Simulation summary

* α-GeTe (R3m), In substituting for Ge, 1 in 27: DFT (r2SCAN) (remark: doubtful: the k-mesh, or the interpolation on it, may be too coarse) lattice constant c 11.22 Å, mean distance from the doped site to its 6 nearest neighbours 3.124 Å
* N2 O2 Pt1 (No. 166), Pd dopant on a Pt site, 1 in 7: r2SCAN+rVV10 (remark: doubtful) lattice constant c 23.70 Å
* Ag1 Ba2 O3 (No. 71), Cl dopant on an O site (next to 2 Ag), 1 in 15: DFT (r2SCAN) (remark: doubtful: two programs disagree under PBEsol) lattice constant c 13.52 Å
* Br1 Nd1 O1 (No. 129): DFT-PBEsol (remark: doubtful) lattice constant c 7.496 Å [lab value: c = 7.619 Å (PbFCl type)]
* B1 Ba2 Ge1 Pt6 (No. 166), S dopant on a B site, 1 in 4: DFT-PBEsol lattice constant c 17.93 Å, mean distance from the doped site to its 6 nearest neighbours 2.363 Å, change in volume per atom 1.437 %
* GeS2O8 (C2/m), P substituting for O (site 2 of 3), 1 in 24: r2SCAN+D3(BJ) lattice constant c 4.447 Å, mean distance from the doped site to its nearest neighbour 1.961 Å, change in volume per atom 6.995 %
* NbMo3Se4Te4 (P3m1), Cr substituting for Mo (next to 6 Se), 1 in 9: r2SCAN+rVV10 lattice constant c 27.07 Å, mean distance from the doped site to its 6 nearest neighbours 2.525 Å
* Fe2 Pd1 Pt1 Si2 (No. 99), Zn dopant on a Fe site, 1 in 8: DFT (r2SCAN) lattice constant c 6.288 Å, mean distance from the doped site to its 8 nearest neighbours 2.521 Å, change in volume per atom 0.891 %